crystal  space group  case  method  remark  result
aqueous oxidation of the Si-Si bond of Si(OH)3-SiH2BH3⁻ (a cluster model of boron-doped silicon) by peracetic acid  -  1 M etchant, +3 explicit H2O, multi-step oxidation  ωB97M-V/SMD//B3LYP-D4  this method missed its lab check  electronic energy of the product complex relative to the isolated reactants -612.2 kJ mol⁻¹
amorphous In-Ga-Zn oxide (In:Ga:Zn = 3:1:1)  -  O atom (bonded to 3 In; 2.60 Å from the defect) at an O vacancy (charge +2; the missing O was bonded to 1 In and 2 Ga; nearest metals Ga at 2.1 Å, Ga at 2.2 Å, In at 2.8 Å, In at 3.4 Å and In at 3.5 Å)  HSE06 on r2SCAN geometries  such values missed their lab check; a learned potential made the glass  ¹⁷O NMR quadrupolar coupling parameter C_Q 5.19 MHz
surface step MoI* + H* → Mo* + HI* over Si-terminated Mo$_{5}$Si$_{3}$(110)  -  -  rev-vdW-DF2  this method missed its lab check; the path's real top is probably higher; only an estimate, as no saddle converged  barrier height from the separately adsorbed reactants 2.81 eV
amorphous gallium zinc oxide with an atomic Ga:Zn ratio of 5:1  -  Ga atom (bonded to 4 O; to 5 O without the defect; 2.42 Å from the defect) at an O vacancy (charge +2; the missing O was bonded to 3 Ga; nearest metals Ga at 1.8 Å, Ga at 2.4 Å, Ga at 2.6 Å, Ga at 2.9 Å and Ga at 3.3 Å)  HSE06 on r2SCAN geometries  such values missed their lab check; a learned potential made the glass; includes a lasting rearrangement of the glass  nuclear quadrupole coupling constant C_Q of ⁷¹Ga -24.2 MHz
amorphous indium gallium oxide with an atomic In:Ga ratio of 1:2  -  O atom (bonded to 1 In and 2 Ga at 1.86 to 2.10 Å), non-defective cell, melt-quench realization 7  r2SCAN with semicore states  such values missed their lab check; a learned potential made the glass  ¹⁷O NMR quadrupolar coupling parameter C_Q 4.61 MHz
HfO$_{2}$:Gd (Pca2₁, 6.25% cation-site substitution, 1.56% of O sites vacant for charge balance)  -  (001) thin film, in-plane biaxial strain +1%, one Hf$_{30}$Gd$_{2}$O$_{63}$ quasirandom supercell, homogeneous ferroelectric switching with the path passing through the tetragonal polymorph  HSE06 on r2SCAN+rVV10 geometries  the tetragonal structure is no minimum here, so the path may pass by others; 4f levels left out  calculated bandgap (at the transition state) 5.2 eV
diamond (111) capped by a monolayer of H, one on each top C  -  Mo atom (in ClMoO2; bonded to 2 O and Cl, and to C of the surface) of the adsorbed product of the step C-H* + MoO2Cl2 → C-MoO2Cl* + HCl, areal coverage of 1.14 per square nanometer  r2SCAN on r2SCAN+rVV10 geometries  the product may have lower forms; less sure, as electrons probably drifted into a level that the hole pulls down  Bader charge on core-ionised Mo, counting the hole's positive charge 1.94 e; extra electrons in the adsorbate's Bader volumes with the core hole relative to the ground state (overestimate of charge transfer) 0.69
the transition state of the gas-phase ligand exchange Pt(CH2CHCH2)2 + Ga(CH3)3 → Pt(CH2CHCH2)(CH3) + Ga(CH2CHCH2)(CH3)2  -  singlet path  ωB97X-D3(BJ)  -  unsigned imaginary frequency ν$_{i}$ 146 cm^-1; length of the additional Pt-Ga bond between the two reactants 2.51 Å; Mayer bond order (MBO) of the additional Pt–Ga bond linking the reactants 0.33; net Hirshfeld charge on the first reactant moiety 0.16 e
anatase TiO$_{2}$ (I41/amd) with W/(W+Ti) = 6.25% (1.8×10²¹ cm⁻³)  -  periodic neutral impurities, r2SCAN lattice of the undoped host, spin-orbit coupling neglected  TASK on r2SCAN geometries  not checked against measurements  W character at the bottom of the conduction band 19 %; minority-minus-majority spin splitting of the conduction band minimum (CBM) 0.443 eV
a-InGaZnO (In:Ga:Zn = 10:1:1)  -  O atom (bonded to 4 In; 3.04 Å from the defect) at an O vacancy with one H 2.5 Å away (charge -1; as H on metal; the missing O was bonded to 2 In and 1 Ga; the metals nearest to the vacant site are In at 1.4 Å, Ga at 1.6 Å, In at 2.2 Å, In at 3.2 Å and In at 3.5 Å)  DFT (r2SCAN)  not checked against measurements; a learned potential made the glass; metals trap two of the electrons, and in HSE06 such forms are almost never as stable as charge +1; without the cell's charged background, about 0.2 eV higher per unit of positive charge; with the core hole its sign may differ  initial-state chemical shift of the O 1s binding energy from its mean in the defect-free film 0.55 eV; O 1s BE shift (initial state only, same atom, defective minus pristine) 0.14 eV
zinc-blende Si$_{0.5}$Ge$_{0.5}$  -  Mn at the Si position, an ordered alloy, charge 0, spin 3/2, about C3v symmetry, nucleus: Si with 4 Ge at 2.38 to 2.40 Å, 3.92 Å from the atom with the most spin, mean of 3 alike  hybrid DFT (HSE06)  may be spin-contaminated; sensitive to the k-mesh; the isotropic part lacks core polarization  A$_{iso}$(²⁹Si) -4.23 MHz; axial component b of the ²⁹Si hyperfine tensor (A∥ = a + 2b) -0.31 MHz
a shorted capacitor of tetragonal (P4mm) PbZr0.5Ti0.5O3 (001) between Co-ended CoAl(001) electrodes  -  16 cation planes thick, ending in (Zr,Ti)O2 below and PbO above, ordered alloy, CsCl-type CoAl strained to fit the film, abrupt single-domain model, polarized toward the top interface  r2SCAN+rVV10  not checked against measurements  out-of-plane zero-field polarization of the structure at the film center 77.6 μC/cm2; out-of-plane strain at the film centre with respect to bulk constrained to the same in-plane lattice -0.5 %; avg. out-of-plane polar cation–anion offset (bulk) 0.42 Å
rhombohedral Bi$_{2}$Te$_{3}$  -  K in an interstitial position  hybrid DFT (HSE06)  -  d$_{min}$(K–Te), q = +1 3.15 Å
AlRu  Pm-3m  vacancy-assisted In migration, replacing aluminum, with an aluminum-site vacancy as its partner  PBEsol on r2SCAN geometries  not checked against measurements; a structure wasn't relaxed in its final electronic state; an upper bound; activation energies built on it missed their lab check  migration barrier in all three dimensions 3.49 eV; maximum saddle-point energy of the dopant-moving jumps, with the lowest dopant–vacancy pair as zero 3.39 eV
a-InGaZnO (In:Ga:Zn = 1:1:4)  -  O atom (neighbours Ga at 1.85 Å (which has 4 O), Zn at 1.97 Å (3 O), In at 2.10 Å (5 O); 2.73 Å from the defect) at an O vacancy holding one H (charge +1; as H on metal; the missing O was bonded to 1 In and 2 Zn; nearest metals Zn at 1.7 Å, Zn at 1.7 Å, Zn at 2.8 Å, In at 3.0 Å and In at 3.3 Å)  LAK ΔSCF on r2SCAN geometries  not checked against measurements; a learned potential made the glass; includes a lasting rearrangement of the glass; without the cell's charged background, about 0.2 eV higher per unit of positive charge  O 1s XPS binding energy shift vs. the mean over O atoms in the defect-free film -0.46 eV
MgO  Fm-3m  N on O's site, charge +4, Cs symmetry, local vibrational mode: the 3rd highest of 4, mainly a stretch of Mg-N  DFT (r2SCAN)  its lab check passed, but had no case like this; may lie within the host's longitudinal optical band  ω$_{harm}$ 737 cm^-1; harmonic wavenumber after ¹⁴N → ¹⁵N isotopic substitution at the defect N atom 735 cm^-1